## Sc3AlO6 [R3]
r2SCAN+rVV10 results
remark: doubtful: it includes the strain energy of another functional's geometry
formation enthalpy: -3.75 eV/atom

## AlB3N2P2 [Cm]
rSCAN results
remark: doubtful: it includes the strain energy of another functional's geometry
formation enthalpy: -0.54 eV/atom

## fluorite-type LuH2 [Fm-3m]
PBEsol results
formation enthalpy: -0.74 eV/atom
expt.: formation enthalpy = -49.5 kcal/mol (from dissociation pressures)

## Cd2P3I [C2/c, monoclinic]
revPBE results
formation enthalpy: -0.25 eV/atom

## CoPtAl2 [Pmc21, orthorhombic]
LDA results
remark: doubtful: it includes the strain energy of another functional's geometry
formation enthalpy: -0.66 eV/atom

## Hf4ZnSi [I422, tetragonal]
PBE results
formation enthalpy: -0.41 eV/atom

## CsCl-type TlI [Pm-3m]
SCAN results
remark: doubtful: it includes the strain energy of another functional's geometry
formation enthalpy: -0.79 eV/atom
expt.: TlI (Cmcm): formation enthalpy = -123.8 kJ/mol, or -0.6416 eV/atom (298 K)

## Sr3As4 [Fdd2, orthorhombic]
SevenNet-l3i5 (machine-learned potential) results
formation enthalpy: -0.96 eV/atom

## K2TlLi3I3Br3 [Cm, monoclinic]
PBEsol results
formation enthalpy: -1.44 eV/atom

## Si2N2O [Cmc21]
PBE results
remark: doubtful: it includes the strain energy of another functional's geometry
formation enthalpy: -1.64 eV/atom
expt.: formation enthalpy = -887.5 kJ/mol, or -1.84 eV/atom (sinoite, 298.15 K)

## TaNbP2 [Pc]
PBEsol results
remark: doubtful: it includes the strain energy of another functional's geometry
formation enthalpy: -1.07 eV/atom

## ZrMoS4 [Cm, monoclinic], two-dimensional structure, 1-layer-thick film
PBE results
remark: doubtful: it includes the strain energy of another functional's geometry
formation enthalpy: -1.10 eV/atom

## Si5GeC6 [P31m, trigonal]
PBEsol results
formation enthalpy: 0.15 eV/atom

## ordered Zn0.25Cd0.75O [P-43m, cubic]
PBE results
formation enthalpy: -1.07 eV/atom

## TiS2 [P-3m1], sheet, 1 layer
LDA results
remark: doubtful: it includes the strain energy of another functional's geometry
formation enthalpy: -1.41 eV/atom

## ordered MoGe0.5Si1.5 [Amm2, orthorhombic]
PBE results
remark: doubtful: it includes the strain energy of another functional's geometry
formation enthalpy: -0.38 eV/atom

## Hf6CoNi3Si6 [Cm, monoclinic]
r2SCAN+rVV10 results
formation enthalpy: -0.90 eV/atom

## In3AlO6 [Cm]
PBE results
formation enthalpy: -1.80 eV/atom

## ordered Zn0.5Cd0.5In2O4 [F-43m, cubic]
MACE-MPA-0 (machine-learned potential) results
formation enthalpy: -1.63 eV/atom

## ordered In0.5Ga0.5P0.25As0.5Sb0.25 [Pm, monoclinic]
PBE results
formation enthalpy: -0.23 eV/atom

## MnCoNi2 [Pmmm]
PBEsol results
remark: not the ground state; doubtful
formation enthalpy: 0.09 eV/atom

## GeBiSbTe4 [R3m, rhombohedral], two-dimensional structure, 1-layer-thick film
LDA results
formation enthalpy: -0.09 eV/atom

## InGaB6N4P4 [Cm]
PBEsol results
formation enthalpy: -0.13 eV/atom

## Li2AuP [P63/mmc, hexagonal]
r2SCAN+SOC results
formation enthalpy: -0.66 eV/atom